DFT results

Compound; Symmetry; System; Method; DOS within ~0.4 eV of EF [states/eV per atom]
Pt4AgZn5; P4/mmm, No. 123; neutral Zn vacancy defect (Vac_Zn) (site 2 of 3), 40-atom host supercell; r2SCAN+SOC; 0.234